First-principles data

We ran r²SCAN on Pt$_3$Au (space group Cmmm) and found that its volume is 16 Å³/atom.